Calculated properties

With HSE06, we obtain for a (11$\bar{2}$0) slab of HfLa$_{2}$MgO$_{6}$ (about 11 Å thick) an E$_{vac}$ − E$_{VBM}$ of 6.7 eV.
Calculations on Ti substituting for Nb (7-fold site) in Nb$_{5}$Se$_{4}$ (space group I4/m) (1 in 15) with HSE06 yield a ΔE$_{sub}$ of -0.9 eV.
With PBEsol, we obtain for Cu$_{4}$Ir$_{3}$CoHf$_{4}$Sc$_{4}$ (space group P$\bar{4}$3m) a mean atomic volume of 16 A^3/atom.
Calculations on Cl substituting for C in InNi$_{3}$C (space group R$\bar{3}$m) (1 in 7) with HSE06 (remark: doubtful: it includes the strain energy of another functional's geometry) yield a ΔE$_{sub}$ of 0.7 eV.
Calculations on the (10-10) surface of Sc3Pt2Ag3 (space group P-62m) (6.3 Å film) with SG4 (remark: doubtful: it includes the strain energy of another functional's geometry) yield a surface energy per unit area of 1.9 J m⁻².
With r²SCAN+SOC, we obtain for Hf substituting for Y (next to 8 Mg and 6 Y) in Y$_{4}$Mg$_{5}$Sr (space group P4/mmm) (1 in 16) a mean density of states in a window of roughly ±0.4 eV centred on E$_{F}$ of 0.922 states/eV per atom.
Calculations on a (001) slab of CuNi (space group C2/m) (15.4 Å film) with PBEsol yield a mean density of states in a window of roughly ±0.2 eV centred on E$_{F}$ of 1.089 states/eV per atom and a maximum spin magnetic moment on a single atom of 0.283 μB.
Calculations on a (101) slab of InIr$_{2}$Nb$_{2}$ (space group P4/mbm) (9.6 Å film) with rev-vdW-DF2 (remark: doubtful: it includes the strain energy of another functional's geometry) yield a surface energy per unit area of 2.4 J m⁻².
Calculations on a neutral vacant Mg site (site 1 of 2) in Cd$_{4}$Mg$_{2}$SeTe$_{5}$ (space group Pmm2) (24-atom cell) with LDA (remark: doubtful) yield a cell spin magnetic moment of 0.282 μB and a maximum spin magnetic moment on a single atom of 0.065 μB.
Calculations on AgYS$_{2}$ (space group C2/m) with TASK yield a CBM effective mass of 0.84 mₑ.
With PBEsol, we obtain for MoWTa$_{2}$C$_{4}$ (space group P3m1) a mean density of states in a window of roughly ±0.4 eV centred on E$_{F}$ of 0.481 states/eV per atom.
Calculations on a (100) slab of Y$_{5}$CS$_{5}$ (space group C2/m) (17.2 Å film) with HSE12 yield a WF of 3.0 eV.
With r²SCAN0+SOC, we obtain for a neutral Se vacancy (next to 4 Zn) in Be2CdZn2Se5 (space group R3m) (40-atom cell) a computed widest band gap in the vicinity of the Fermi level of 2.688 eV and a computed HOMO-LUMO energy gap ΔE$_{HL}$ of 2.688 eV.
Calculations on CaB$_{2}$C$_{2}$ (space group I4/mcm) with LDA (remark: doubtful: it includes the strain energy of another functional's geometry) yield an enthalpy of formation of -0.4 eV per atom.
With MACE-MPA-0+D3(BJ) (machine-learned potential), we obtain for MgCd2SSe2 (space group Cmc21) a mean atomic volume of 27 A^3/atom.
With PBEsol, we obtain for N substituting for O (site 2 of 2) in V$_{2}$WO$_{6}$ (space group P4$_{2}$/mnm) (4.17% N) a mean density of states in a window of roughly ±0.4 eV centred on E$_{F}$ of 0.542 states/eV per atom, an electron spin polarization in an energy window around E$_{F}$ of 52.73 %, a cell spin magnetic moment of 14.14 μB and a maximum spin magnetic moment on a single atom of 1.303 μB.